Calculated properties

With r²SCAN, we obtain for BaY2Si2O7F2 in P-1 (at 600 K) a median mean free path (MFP) of heat-conducting phonons of 16 nm, a median phonon group velocity (heat-carrying modes) of 3.1 km/s and a median τ of heat-carrying phonons of 5.1 ps. With r2SCAN+rVV10, we obtain for Sr2Ca2BiSbO in I4mm (at 600 K) a median mean free path (MFP) of heat-conducting phonons of 18 nm, a median phonon group velocity (heat-carrying modes) of 2.4 km/s and a median τ of heat-carrying phonons of 7.6 ps. Calculations on Sr2Cu3O4Cl2 in I4/mmm (at 300 K) with r²SCAN yield a median mean free path (MFP) of heat-conducting phonons of 15 nm, a median phonon group velocity (heat-carrying modes) of 2.8 km/s and a median τ of heat-carrying phonons of 5.9 ps. With r²SCAN, we obtain for CsSi(P2O7)F in P2_1 (at 600 K) a median mean free path (MFP) of heat-conducting phonons of 1.5 nm, a median phonon group velocity (heat-carrying modes) of 2.0 km/s and a median τ of heat-carrying phonons of 0.69 ps. With r2SCAN+rVV10, we obtain for Ba2AlGeP in P2_1/m (at 600 K) a median mean free path (MFP) of heat-conducting phonons of 12 nm, a median phonon group velocity (heat-carrying modes) of 1.8 km/s and a median τ of heat-carrying phonons of 6.1 ps. Calculations on FeHfSbO6 in P4_2nm (at 600 K) with r2SCAN+U yield a median mean free path (MFP) of heat-conducting phonons of 31 nm, a median phonon group velocity (heat-carrying modes) of 3.2 km/s and a median τ of heat-carrying phonons of 8.7 ps. With r²SCAN, we obtain for pyrite-type GeN2 in Pa-3 (at 300 K) a median mean free path (MFP) of heat-conducting phonons of 400 nm, a median phonon group velocity (heat-carrying modes) of 6.1 km/s and a median τ of heat-carrying phonons of 49 ps. Calculations on MnThSe3 in Cmcm (at 300 K) with r²SCAN yield a median mean free path (MFP) of heat-conducting phonons of 11 nm, a median phonon group velocity (heat-carrying modes) of 2.0 km/s and a median τ of heat-carrying phonons of 4.8 ps. With r²SCAN, we obtain for NaNdS2 in R-3m (at 600 K) a median mean free path (MFP) of heat-conducting phonons of 8.8 nm, a median phonon group velocity (heat-carrying modes) of 2.4 km/s and a median τ of heat-carrying phonons of 3.2 ps. With r²SCAN, we obtain for ZnAlPS in R3m (at 300 K) a median mean free path (MFP) of heat-conducting phonons of 160 nm, a median phonon group velocity (heat-carrying modes) of 3.3 km/s and a median τ of heat-carrying phonons of 45 ps. Calculations on Ca2Cu2HfS5 in C2/m (at 300 K) with r²SCAN yield a median mean free path (MFP) of heat-conducting phonons of 15 nm, a median phonon group velocity (heat-carrying modes) of 2.3 km/s and a median τ of heat-carrying phonons of 6.4 ps. With r²SCAN, we obtain for TiPd4Al5 in P4/mmm (at 300 K) a median mean free path (MFP) of heat-conducting phonons of 9.1 nm, a median phonon group velocity (heat-carrying modes) of 1.9 km/s and a median τ of heat-carrying phonons of 5.6 ps. With r2SCAN+U, we obtain for ilmenite-type MnSnO3 (at 600 K) a median mean free path (MFP) of heat-conducting phonons of 26 nm, a median phonon group velocity (heat-carrying modes) of 3.1 km/s and a median τ of heat-carrying phonons of 6.4 ps. With r2SCAN+rVV10, we obtain for Ga2TeSe2 in I4_1md (at 600 K) a median mean free path (MFP) of heat-conducting phonons of 60 nm, a median phonon group velocity (heat-carrying modes) of 1.8 km/s and a median τ of heat-carrying phonons of 29 ps. Calculations on CdSnSbAs in I2_12_12_1 (at 300 K) with r2SCAN+rVV10 yield a median mean free path (MFP) of heat-conducting phonons of 160 nm, a median phonon group velocity (heat-carrying modes) of 1.9 km/s and a median τ of heat-carrying phonons of 85 ps. Calculations on Ba12FeSi3S20 in Pm (at 300 K) with r2SCAN+rVV10 yield a median mean free path (MFP) of heat-conducting phonons of 34 nm, a median phonon group velocity (heat-carrying modes) of 2.2 km/s and a median τ of heat-carrying phonons of 14 ps.